{"compound": "TaSi2C3", "space_group": "No. 119", "method": "r2SCAN", "calculated band gap [eV]": 0.00}
{"compound": "BiSb3Se4Te2", "system": "two-dimensional (2D) nanosheet", "method": "PBEsol+D3(BJ)", "electron affinity [eV]": 4.84}
{"compound": "Pd2AuCu2 intermetallic", "system": "(001)-oriented slab, thickness ≈ 9 Å, indexed as {110} in the underlying tetragonal cell, Pt substituted for the outermost Pd", "method": "PBEsol", "N(E) within ~0.2 eV of EF [states/eV per atom]": 0.747}
{"compound": "Pt2CuAl intermetallic", "space_group": "No. 139", "system": "(100) surface plane, 8.0 Å thick film", "method": "r2SCAN+SOC", "electron work function [eV]": 4.96}
{"compound": "TiIr4Zn2Ga intermetallic", "space_group": "No. 123", "system": "substitutional Nb on the Ti site, 1 out of 4", "method": "r2SCAN+SOC", "remark": "doubtful: it includes the strain energy of another functional's geometry", "substitutional energy [eV]": 0.95}
{"compound": "Sr2Mg5In3 intermetallic", "space_group": "No. 21", "system": "substitutional Ba on the Sr site, 1 out of 6", "method": "r2SCAN", "N(E) within ~0.4 eV of EF [states/eV per atom]": 0.447}
{"compound": "elpasolite NaCs2SbCl6", "system": "neutral vacant Cs site, 30-atom cell, chemical potentials of the pure elements", "method": "LDA", "remark": "doubtful: it includes the strain energy of another functional's geometry", "E_form [eV]": 5.10}
{"compound": "lithium cerium bismuth arsenide Li3CeBiAs", "space_group": "No. 12", "method": "PET-OMat-S (machine-learned potential)", "polycrystalline shear wave velocity [km/s]": 2.349, "Debye characteristic temperature from elastic data [K]": 278.3}
{"compound": "ScAuZnAl", "system": "(110) film, about 9 Å thick, with Cd for the outermost Zn", "method": "r2SCAN", "electron work function [eV]": 4.19}
{"compound": "V2CS", "space_group": "R-3m", "method": "PBEsol", "N(E) within ~0.2 eV of EF [states/eV per atom]": 0.591, "Fermi velocity averaged over the Fermi surface [10⁵ m/s]": 3.128, "modulus of rigidity (Hill average) [GPa]": 124.0, "Young's modulus E in the Hill approximation [GPa]": 312.1, "c11 [GPa]": 377.6, "c12 [GPa]": 89.39}
{"compound": "barium rhodium silicide BaRh4Si4", "space_group": "No. 87", "system": "substitutional Ge on the Si site, 1 out of 12", "method": "r2SCAN", "N(E) within ~0.4 eV of EF [states/eV per atom]": 0.327}
{"compound": "Hf5RuRh4 intermetallic", "space_group": "No. 123", "method": "PBEsol", "E_f [eV atom⁻¹]": -0.81}
{"compound": "Zr3GeO", "space_group": "No. 63", "system": "(110) surface plane, 13.4 Å thick film", "method": "LDA", "remark": "doubtful: it includes the strain energy of another functional's geometry", "specific surface energy [J m⁻²]": 2.13}
{"compound": "Sr2CaAu4Ga3", "space_group": "P-4m2", "system": "neutral Sr vacancy, 30-atom cell", "method": "r2SCAN", "avg. 1NN radial relaxation around the defect (+ outward, − inward) [Å]": 0.026, "maximum host-atom displacement Δr_max [Å]": 0.756}
{"compound": "Ti5O2", "space_group": "C2/c", "system": "(001) surface, 5.4 Å film", "method": "r2SCAN", "specific surface energy [J m⁻²]": 2.13}
{"compound": "barium strontium copper germanide BaSrCuGe", "space_group": "No. 160", "system": "(11-20) surface plane, 6.5 Å thick film", "method": "HSE06", "calculated band gap [eV]": 0.00}